Simulation summary

* Al2In2BP5 [Cm]: SevenNet-0 (machine-learned potential) ΔHf -0.28 eV/atom
* ZnHgCdMgTe4 [No. 82]: DFT-PBE ΔHf -0.49 eV/atom
* PbC2O4 [No. 2], 2D sheet, layer count 1: LAK (remark: doubtful: it includes the strain energy of another functional's geometry) ΔHf -1.34 eV/atom
* Ga2InAs3 [No. 44]: SevenNet-0 (machine-learned potential) ΔHf -0.30 eV/atom